First-principles data

gaseous SbCl3(PMe3), name: trichloro(trimethylphosphine)antimony by ωB97X-D3(BJ) → distance between the central Sb atom and a coordinating Cl atom 2.486 angstrom, r(Sb-P) 2.524 angstrom, smallest Cl–Sb–Cl valence angle 116 °, widest Cl–Sb–Cl angle 117 °, Cl-Sb-P bond angle 79 °
aqueous-phase Si–N bond scission by F⁻/NH4⁺ in the SiN_x model cluster SiF3-N(SiH3)2, associative mechanism, 3 additional explicit waters, preformed etchant complex at 1 mol/L by LC-ωPBE-D3(BJ)/SMD//B3LYP-D4 (remark: this method missed its lab check; the change with temperature is unreliable; ωB97M-V's Si-N barriers are far below those from measured etch rates) → base-10 logarithm of the per-bond Eyring rate in s⁻¹ at 80 °C and a pre-associated etchant concentration of 1 mol L⁻¹ 7.1
N3≡Ga• + SH near the polar-face Si3N4/GaN interface, depth 0.6 Å in the GaN, Ga-polar (0001) face against Si3N4, interface 1 by HISS (remark: one site in one model; the defect moves or rebonds away from this site; the site was built around H, so may be tight; a lower structure may be missing; the passivant also bonds to other atoms; a nearby site is lower; a lower state of another sort isn't counted; its depth differs with its charge; not checked against measurements) → E_b(SH) relative to the isolated SH radical, E_b > 0 if bound, E_F = E_C of GaN 1.21 eV
gaseous Ru(CO)3(tBu-dad), name: tricarbonyl(1,4-di-tert-butyl-1,4-diazabutadiene)ruthenium by G0W0@ωB97X-D3(BJ)//ωB97X-D3(BJ) (remark: not checked against measurements) → BE of occupied level 31 (levels counted from the highest, degeneracies grouped) 24.6 eV, BE of occupied level 32 (levels counted from the highest, degeneracies grouped) 25.4 eV, BE of occupied level 33 (levels counted from the highest, degeneracies grouped) 27.6 eV, BE of occupied level 34 (levels counted from the highest, degeneracies grouped) 28.5 eV, BE of occupied level 35 (levels counted from the highest, degeneracies grouped) 34.0 eV
Ti5Si3 (P63/mcm), N migration by the interstitial mechanism, in the slowest direction, within the (001) plane by r2SCAN+rVV10 + harmonic transition-state theory on rescaled r2SCAN geometries and vibrations (remark: not checked against measurements) → log10 of the diffusion coefficient in m²/s at 100 °C -66.8, log10 of the diffusion coefficient in m²/s at 400 °C -39.4, log10 of the diffusion coefficient in m²/s at 800 °C -26.7, effective activation energy of diffusivity, −k_B d(ln D)/d(1/T), at 400 °C 4.54 eV, log₁₀[D₀/(m² s⁻¹)] at 400 °C -5.4
Ir(111), with a quarter layer of O in fcc hollows (2×2), band of the C-H stretch of CH bonded to two C and Pt (3 modes per cell) at the reacting site after the step Pt(MeCp)Me3 → C9H15Pt* + H* (Pt(MeCp)Me3 dissociates at a C-H bond of the ring's methyl), 1.0 nm² cell by r2SCAN+rVV10 (remark: the product may have lower forms) → average interatomic distance in the bonds that stretch 1.081 angstrom, longitudinal Cartesian force constant between the bonded atoms 33.9 eV/Å²
tungstenite (tungsten(IV) sulfide) (P63/mmc), molybdenum–vacancy complex (Mo(W)–V(S)), 2H polytype, at the measured lattice, charge 0, atom: W with 5 S at 2.36 to 2.40 Å and 1 Mo at 3.03 Å, 2.4 Å from the defect by HSE06 ΔSCF on r2SCAN geometries (remark: such values missed their lab check, which had only other elements) → W 4f core-level binding energy shift from the defect-free crystal -0.06 eV
the reaction Co(acac)3(g) + 1/2 Si2H6(g) → CoSi(s) + 9/2 C2H4(g) + 6 CO(g) + 3 H2(g), acac: acetylacetonate by RPBE//rev-vdW-DF2 (remark: this method missed its lab check, putting depositions too far uphill) → ΔE_elec of reaction 6.92 eV, ΔG_rxn (200 °C, each gas at 1 bar) -2.96 eV, ΔG_rxn (300 °C, each gas at 1 bar) -4.77 eV, ΔG_rxn (400 °C, each gas at 1 bar) -6.57 eV
polar orthorhombic (Pca21) HfO2 with Ca on 3.12% of the cation sites and W on 3.12% of the cation sites, stress-free, one quasi-random Hf30CaWO64 cell, uniform polarization reversal through the tetragonal structure by r²SCAN (remark: not checked against measurements; probably an upper bound) → switching barrier E_b 65.8 meV per formula unit
gallium monoarsenide, silicon–tin complex (Si(As)–Sn(Ga)), charge state 0 by r²SCAN → 3-atom average of the Ga net atomic charge (Bader) at 3.0 Å from the defect center 0.51 e, 3-atom average of the As net atomic charge (Bader) at 3.3 Å from the defect center -0.68 e, 5-atom average of the As net atomic charge (Bader) at 4.2 Å from the defect center -0.67 e, 3-atom average of the As net atomic charge (Bader) at 5.0 Å from the defect center -0.67 e
hydroxylated (101) face of α-cristobalite SiO2 with 4.9 OH nm⁻² present as single silanols, band of the antisymmetric B-Cl stretch of Cl bonded to B (mixed with the skeletal bend at B bonded to two Cl and O; one mode per cell) at the reacting site after the step O-SiMe3* + BCl3 → O-BCl2* + SiMe3Cl (earlier: SiMe3(NMe2) binds at O-H and loses NMe2 as HNMe2), A_cell = 1.6 nm² by rev-vdW-DF2 (remark: the product may have lower forms) → average interatomic distance in the bonds that stretch 1.764 angstrom
In–P bond cleavage in InCl2(H2O)-PH2 (a cluster model of InP) by OH⁻ in aqueous solution, 3 more waters included explicitly, 1 mol dm⁻³ etchant, proceeds by hydrolysis by ωB97M-V/SMD//B3LYP-D4 (remark: this method missed its lab check; includes the metal's uptake of water; the metal may hold too few waters) → electronic energy change from the isolated reactants to transition state 2 (In-P bond dissociation) -82.3 kJ/mol, electronic energy change from the isolated reactants to the product complex -83.3 kJ/mol